Calculated properties

Compound  Case  Method  Remark  Equilibrium trap charge state with E<sub>F</sub> at E<sub>v</sub> of a-InGa<sub>3</sub>Zn<sub>2</sub>O<sub>8</sub> [e]  Most stable charge state when E<sub>F</sub> lies at the CBM of a-InGa<sub>3</sub>Zn<sub>2</sub>O<sub>8</sub> [e]
V_Ga close to the interface of amorphous HfO<sub>2</sub> deposited on amorphous InGa<sub>3</sub>Zn<sub>2</sub>O<sub>8</sub>  distance from interface 1 into the amorphous InGa<sub>3</sub>Zn<sub>2</sub>O<sub>8</sub>: 3.0 Å  HISS  one site in one model; shallow levels aren't counted; the defect moves or rebonds away from this site; includes a wider rearrangement of the stack  3  -3